Calculations on the gas-phase ligand exchange MoH2(O)Cl2 + BH3 → MoH3(O)Cl + BH2Cl with collision-limit rate theory on r2SCAN-D4//ωB97X-D3(BJ) (remark: not checked against measurements; no saddle was found, and the real rate may be far lower; the pair may lose H2 instead) yield a log10 k_∞ at 100 °C (upper limit, k_∞ in cm³ molecule⁻¹ s⁻¹) of -9.2, a log10 k_∞ at 200 °C (upper limit, k_∞ in cm³ molecule⁻¹ s⁻¹) of -9.2, a log10 k_∞ at 300 °C (upper limit, k_∞ in cm³ molecule⁻¹ s⁻¹) of -9.2 and a log10 k_∞ at 400 °C (upper limit, k_∞ in cm³ molecule⁻¹ s⁻¹) of -9.1.
Calculations on the reaction BH3(g) → BH2* + H* (dissociative adsorption) at two bonded surface atoms (bare C and bare C) on otherwise H-passivated C(110) diamond surface (slab model with a 1.07 nm² lateral cell) with ωB97M-V//r2SCAN+rVV10 (remark: not checked against measurements) yield an adsorption energy before reaction, E(adsorbed) − E(separated) of -1.48 eV and a reaction energy relative to the separated reactants of -3.37 eV.